When ZrHf4CN4 [R3m] is calculated with PBE, the DOS within ~0.4 eV of E_F is 0.294 states/eV per atom.
When a Cl atom occupying an O lattice site (ClO) (site 3 of 3) in ordered Mg0.8Zn0.2O [R-3m] (1 in 20) is calculated with PBE (remark: doubtful), the M_tot per cell is 0.125 μ_B and the largest atomic spin magnetic moment is 0.017 μ_B.
When NaTiO2 [R3m] is calculated with r²SCAN+D3(BJ), the DOS within ~0.4 eV of E_F is 0.482 states/eV per atom.
We ran PBE on a Zn atom occupying a Ru lattice site (ZnRu) in PdRuSi2 [Pmn2_1] (25% Zn) and found that its calculated energy of the lowest unoccupied state relative to the highest occupied state is 0.065 eV.
We ran PBE on the (11-20) surface of ordered Ga0.5Al0.5N [P3m1] (9.5 Å film) and found that its calculated band gap E_g is 2.2 eV.
When a sheet of TaAsCl [R3m] (1 layer) is calculated with r2SCAN (remark: doubtful), the E_vac − E_F is 5.1 eV.
We ran PBEsol on HgB2CSi [Pmn2_1] and found that its atomic volume is 13 Å³/atom.
We ran optB88-vdW on Bi substituting for S (site 1 of 4) in W3ZrS8 [P-6m2] (1 in 24) (remark: doubtful: it includes the strain energy of another functional's geometry) and found that its energy of substitution is 3.2 eV.